Calculated properties

Q: What does RPBE//rev-vdW-DF2 give for the reaction Ir(C2H4)2(Cp)* + O* → Ir(cyclo[CCHCHCHCH])(C2H4)2* + OH* on Ir(111) precovered with 7.4 O per nm² (1.61 nm² cell)?
A: The E_act vs. separately adsorbed reactants is 0.77 eV.

Q: What does rev-vdW-DF2 give for the reaction Ru(cod)(CO)3* + O* → Ru(CO)3* + cyclo[CH(O)CH2CH2CHCHCH2CH2CH]* on Ru(0001) precovered with 7.5 O per nm² (1.59 nm² cell, cod: 1,5-cyclooctadiene) (remark: this method missed its lab check on clean surfaces' barriers; a ligand is bound by another atom than usual; the barrier may be far too high, as the path may not begin at the reactant's lowest pose; the path's real top is probably higher; only an estimate, as no saddle converged)?
A: The E_act vs. separately adsorbed reactants is 3.78 eV.

Q: What does rev-vdW-DF2 give for the reaction Al(CH3)* + H* → Al* + CH4* on Rh(100) (remark: this method missed its lab check)?
A: The E_act vs. separately adsorbed reactants is 1.41 eV.